DFT results

r2SCAN meta-GGA run on α-Zr (P63/mmc) finished: average on-site harmonic force constant for zirconium = 102 N/m
r2SCAN meta-GGA run on D022 NbAl3 (I4/mmm) finished: average on-site harmonic force constant for niobium = 258 N/m, average on-site harmonic force constant for aluminum = 137 N/m
r2SCAN meta-GGA run on KNbS2 (P63/mmc, No. 194) finished: average on-site harmonic force constant for potassium = 50 N/m, average on-site harmonic force constant for niobium = 291 N/m, average on-site harmonic force constant for sulfur = 165 N/m
r²SCAN+rVV10 run on SbAsTe3 (C2/m, No. 12) finished: average on-site harmonic force constant for antimony = 82 N/m, average on-site harmonic force constant for arsenic = 77 N/m, average on-site harmonic force constant for tellurium = 73 N/m
r2SCAN meta-GGA run on barium pyroborate (P21/c, No. 14) finished: average on-site harmonic force constant for barium = 105 N/m, average on-site harmonic force constant for boron = 605 N/m, average on-site harmonic force constant for oxygen = 311 N/m
r2SCAN meta-GGA run on Mn2CrSe3S (Cm) finished: average on-site harmonic force constant for manganese = 87 N/m, average on-site harmonic force constant for chromium = 153 N/m, average on-site harmonic force constant for selenium = 105 N/m, average on-site harmonic force constant for sulfur = 116 N/m
r2SCAN meta-GGA run on Chevrel-phase Mo3Se4 finished: average on-site harmonic force constant for molybdenum = 227 N/m, average on-site harmonic force constant for selenium = 131 N/m
r²SCAN+U run on Ca2HfMoO6 (P21/c, No. 14) finished: average on-site harmonic force constant for calcium = 117 N/m, average on-site harmonic force constant for hafnium = 382 N/m, average on-site harmonic force constant for molybdenum = 442 N/m, average on-site harmonic force constant for oxygen = 190 N/m